hcp Co, substitutional Ti, 1 of 36 replaced; DFT (PBEsol) (remark: doubtful); a-axis lattice constant: 2.464 Å; c lattice constant: 3.982 Å; ⟨d$_{NN}$⟩ (dopant site, 12-fold coordination): 2.497 Å; atomic volume change ΔΩ/Ω$_0$: 0.839 %
Ti2Ge (space group I4/mcm), (101) surface, 7.8 Å film; DFT (PBEsol); density of states within about 0.2 eV of the Fermi energy: 0.972 states/eV per atom
rhombohedral InTeS$_2$(10-10) (space group R-3m, No. 166), film thickness 6.5 Å; PET-OMAD-S (machine-learned potential); E$_{surf}$: 0.39 J m⁻²
KTaO3 (space group Pm-3m), Ag substituting for Ta, 1 in 8; r2SCAN+D3(BJ)-ATM; calculated HOMO-LUMO energy gap ΔE$_{HL}$: 0.000 eV